{"formula": "4H-CSi", "sg": "No. 186", "case": "P–C complex (PSi–CSi), 4H polytype, charge 0, spin 1/2, on the quasi-cubic site of Si and the quasi-cubic site of Si, about C1 symmetry, nucleus: C with 1 P at 1.71 Å and 2 Si at 1.82 to 1.83 Å, 2.64 Å from the atom with the most spin", "xc": "r2SCAN on HSE06 geometries", "remark": "this charge is never the stable one; in a test radical the isotropic part was over 25% off the all-electron value", "¹³C isotropic hyperfine parameter a_iso [MHz]": 43.8, "¹³C anisotropic hyperfine parameter b (A∥ = a + 2b) [MHz]": 3.35}